tetragonal Zr$_4$AgZn(110) surface [P4/mmm], film thickness 9.2 Å by HSE -> theoretical bandgap 0.00 eV
monoclinic Rh$_5$Cu(010) surface [C2/m], film thickness 7.5 Å by r²SCAN -> density of states N(E) averaged over approximately E$_F$ ± 0.2 eV 1.665 states/eV per atom
tetragonal Ni$_6$AuCu$_2$Sn$_3$ [I4/mmm], Sn$_\text{Cu}^{0}$ center, simulation box of 24 atoms by r2SCAN+rVV10 -> density of states N(E) averaged over approximately E$_F$ ± 0.4 eV 0.485 states/eV per atom
MgPd5Al4 [P4/mmm], (110) surface, 8.6 Å film by r2SCAN+D3(BJ) -> workfunction 4.63 eV